Within transition-state theory on ωB97M-V//r2SCAN+rVV10 (no better than guessing on published processes), the initial uptake of Hf(NO3)4 with no inhibitor on amorphous MoO3 with 4.1 OH per nm² (a model of molybdenum's native oxide) versus amorphous SiO2 with 4.1 OH per nm² (precursor at 10 Pa) (remark: r2SCAN+rVV10 missed its lab check on sticking probabilities; first steps on ideal surfaces, not a film's selectivity; one patch of a glass that a learned potential made; the limits are for a further step that takes 1 s or no time; the slab has a lower form; this approach missed its lab check on selectivity) is found to have a lower bound on log10 of the oxidized Mo:SiO$_{2}$ uptake-rate ratio at 150 °C of -2.3 and an upper bound on log10(r$_{ox}$-Mo/r_SiO$_{2}$) at 150 °C of -1.2.